First-principles data

RhY3Te4 (space group R3m, No. 160)
functional: r2SCAN+rVV10
density: 5.93 g/cm³
energy above competing phases: 75 meV/atom
cohesive energy: 5.05 eV/atom

Sn2C8P2O7 (space group P-3, No. 147)
functional: r2SCAN+rVV10
density: 2.90 g/cm³
energy above competing phases: 58 meV/atom
cohesive energy: 6.19 eV/atom
states at Fermi level: 0.00 per eV per atom

GaFeNaF6 (space group P42nm, No. 102)
functional: r²SCAN
density: 4.02 g/cm³
energy above competing phases: 8 meV/atom
cohesive energy: 4.31 eV/atom

ZnMnSi2As4 (space group Pmc21, No. 26)
functional: r²SCAN
density: 4.52 g/cm³
cohesive energy: 3.42 eV/atom